Simulation summary

Crystal	Space group	System	Theory	Ga-As bond length (most elongated bond of this type) under a shear strain of 0% [angstrom]	Ga-As bond length (most elongated bond of this type) under a shear strain of 1.4% [angstrom]	Ga-As bond length (most elongated bond of this type) under a shear strain of 3.5% [angstrom]	Ga-As bond length (most elongated bond of this type) under a shear strain of 7% [angstrom]	Ga-As bond length (most elongated bond of this type) under a shear strain of 10.5% [angstrom]	Ga-As bond length (most elongated bond of this type) under a shear strain of 14% [angstrom]
cubic gallium(III) arsenide	F4̄3m	sheared along [112̄] on (111) with all other stress components relaxed to a constant 2 GPa hydrostatic tension, stress and strain in excess of their hydrostatic values	r2SCAN	2.480	2.480	2.481	2.485	2.492	2.500